[DFT (r2SCAN)] orthorhombic Sr2Nb2O7 in Cmc21: density = 5.15 g/cm³, energy above competing phases = -9 meV/atom, cohesive energy = 6.50 eV/atom [expt.: density = 5.1 g/cm³ (X-ray density)]
[r2SCAN+D4] triclinic Zr(SCN)2Cl2 in P-1: static dielectric constant = 10.5
[DFT (r2SCAN)] In4SiO4 in I41/a: density = 5.45 g/cm³, energy above competing phases = 157 meV/atom, cohesive energy = 4.40 eV/atom
[DFT-PBEsol] trigonal BaSi2B2O8 in P-3c1: formation energy = -2.85 eV per atom
[crystal optics for second-harmonic generation (r2SCAN's bands, shifted to HSE06's gap)] hexagonal RbPb(CO3)F in P-6m2, wavelength: 1064: walk-off of the best phase-matched direction at 1064 nm = 4.1 degrees, birefringence at 1064 nm = 0.129, shortest phase-matched harmonic = 312 nm
[DFT (r2SCAN)] hexagonal Ti3AlB4 in P-6m2: density = 4.15 g/cm³, energy above competing phases = 12 meV/atom, cohesive energy = 6.24 eV/atom, states at Fermi level = 0.28 per eV per atom
[DFT (r2SCAN)] hexagonal Re2Ga in P63/mmc: volume = 14.6 Å³ per atom
[hybrid DFT (HSE06)] orthorhombic KAuSe in Cmcm: electronic permittivity = 4.24, lowest optical vibration at Γ = 18 cm⁻¹, highest vibration at Γ, with the longitudinal shift = 241 cm⁻¹
[r2SCAN+rVV10] NaSc4Se5 in R3m: least plasma energy over polarisations = 1.09 eV, share of sunlight that a flat surface absorbs = 57 %, plasmonic quality −ε1/ε2 at 633 nm = 0.00, reflectance at 633 nm = 10 %, transmittance of daylight through a film 200 nm thick = 9 %, contrast of the reflectance between polarisations at 633 nm = 4 points
[DFT (r2SCAN)] tetragonal CuIn3P2S2 in P-4m2: volume = 23.5 Å³ per atom
[r2SCAN+rVV10] orthorhombic KCrTe3 in Cmcm (remark: the magnetic order is undecided): largest atomic moment = 3.07 μB, magnetisation = 0.22 T, size of the spin polarisation at Fermi level = 77 %, lead of parallel spins over the best other order = 0.4 meV per magnetic atom
[DFT (r2SCAN)] CuScTe2 in P3m1: mean electron effective mass = 0.72 electron masses